First-principles data

* O6TaV3 (R3, #146), gap: HSE06, wavelength: 204, period: 106, width: 32, height: 158: r²SCAN+U with the gap of HSE06, with independent particles n (film, λ = 204 nm) 2.55, film extinction coefficient at 204 nm 0.57